DFT results

- tetragonal ZnNi3 (space group I4/mmm): DFT (PBEsol) DOS within ~0.2 eV of EF 1.190 states/eV per atom, ⟨vF⟩ 1.984 10⁵ m/s, near-EF spin polarization -59.52 %, maximum site-projected spin moment 0.466 μB
- rhombohedral Zr2WTi2C5 (space group R3m): DFT (PBEsol) DOS within ~0.2 eV of EF 0.263 states/eV per atom
- tetragonal Zr2MnFeIr2Al2 (space group P-4m2): r2SCAN+rVV10 total magnetic moment per atom 0.61 μB/atom
- CaCrO2 (space group P4/mmm), on the lattice of CaCuO2: DFT (PBEsol) DOS within ~0.2 eV of EF 0.776 states/eV per atom, ⟨vF⟩ 2.310 10⁵ m/s, near-EF spin polarization 48.68 %, maximum site-projected spin moment 2.386 μB
- hexagonal WC (space group P6_3/mmc): mBEEF DOS within ~0.2 eV of EF 0.519 states/eV per atom
- orthorhombic Y2FeC (space group Immm), spin-unpolarized: AM05 calculated E_gap 0.00 eV
- cubic Rb3CoH6 (space group Fm-3m), under biaxial strain of +2.4% in the (111) plane: SevenNet-l3i5 (machine-learned potential) volume per atom 16.9 Å3/atom
- dhcp Al, under biaxial strain of +1.5% in the (0001) plane: DFT (PBEsol) lowest optical phonon frequency at Γ (imaginary shown as negative) 87.31 cm-1
- MgCN2 (space group R-3m): SCAN+rVV10 electron effective mass m* 0.92 m_e
- trigonal V2Ta4C3N3 (space group P3m1): DFT (PBEsol) (remark: without LO-TO splitting) highest Γ-point phonon frequency 694 cm-1
- tetragonal ordered FeRh2In0.5Ga0.5 (space group P4/mmm): SevenNet-l3i5 (machine-learned potential) (remark: without LO-TO splitting) highest Γ-point phonon frequency 243 cm-1
- monoclinic ordered Al0.5Ga0.5Te (space group Cm): rVV10 E_form -0.37 eV/atom